Simulation summary

Hf3V2Ga6 (Pmmn) was studied in DFT-r2SCAN, where its cell volume per atom equals 16.7 Å³/atom.
Within DFT-r2SCAN, tetragonal LaCuNb₂O₇Br (P4/mmm) is found to have a conduction-band effective mass parallel to the ab plane of 1.2 m0 and an electron effective mass along the c axis of 3.5 m0.
Within DFT-r2SCAN, Tl-1212 TlBa₂YCu₂O₇ is found to have a magnetic moment per atom of 0.00 Bohr magnetons per atom.
Within DFT-r2SCAN, monoclinic MgNbO₃F (C2/m) is found to have a niobium 4d occupation number per atom of 2.6, an occupied Nb 4d band center relative to the valence band maximum of -2.74 eV, an oxygen 2p occupation number per atom of 4.9, an occupied O 2p band center relative to the valence band maximum of -1.50 eV, a fluorine 2p occupation number per atom of 5.8 and an occupied F 2p band center relative to the valence band maximum of -3.38 eV.
Within DFT-r2SCAN, orthorhombic Ca₃Pd₆Sn₅ (Pmmn) is found to have a cell volume per atom of 21.0 Å³/atom.
monoclinic Fr₂Cu₃FeF₁₂ (C2/m) was studied in r2SCAN+U, where its calculated VBM–CBM gap equals 0.00 eV.
Within r2SCAN+rVV10, rhombohedral Rb₂ZnU₃S₈ (R3m) is found to have an E_form of -1.55 eV per atom.
Within DFT-r2SCAN, TiV3Ga2C2 (P3m1) is found to have a Bader volume averaged over Ti sites of 9.4 Å^3, a Bader volume averaged over V sites of 9.5 Å^3, a Bader volume averaged over Ga sites of 18.7 Å^3 and a Bader volume averaged over C sites of 11.1 Å^3.